* C20H20MnN2O8 (#2): r2SCAN+rVV10 shifted to the HSE06 gap refractive index at long wavelengths 1.74, electronic permittivity 3.03, refractive index at 589 nm 1.78, birefringence at long wavelengths 0.248, birefringence at 589 nm 0.285, onset of direct absorption at 1 per μm 4.02 eV
* Ti2WZn (#123): r2SCAN meta-GGA interband ε2 (3 eV) 17, interband ε2 (5 eV) 12
* SrRhZn2 (#63): r2SCAN meta-GGA volume 21.2 Å³/atom
* KFeTc2O8 (#12): r2SCAN+U formation energy -1.72 eV/atom
* Mn3Si (#59): r2SCAN meta-GGA shear modulus 74.8 GPa, Young's modulus 184 GPa, Poisson ratio 0.23, density 6.43 g/cm³, hydrostatic bulk modulus 112 GPa, universal anisotropy index 0.69; vs expt.: Mn3Si (low temperature form, Fm-3m): density = 6.71 g/cm³ (pycnometry)
* BaCu4Se3 (#63): r2SCAN shifted to the HSE06 gap refractive index at long wavelengths 3.11, electronic permittivity 9.65, refractive index at 589 nm 3.46, birefringence at long wavelengths 0.315, birefringence at 589 nm 0.318, onset of direct absorption at 1 per μm 1.20 eV
* V6W3Mo (#11): r2SCAN meta-GGA states at the Fermi level per eV per atom of its element (V 3d) 0.90, states at the Fermi level per eV per atom of its element (W 5d) 0.51, states at the Fermi level per eV per atom of its element (Mo 4d) 0.43
* RbLiReBr6 (#163): r2SCAN+rVV10 energy above hull 68 meV/atom, cohesive energy 3.20 eV/atom, density 4.24 g/cm³, formation energy with spin-orbit coupling -1.045 eV/atom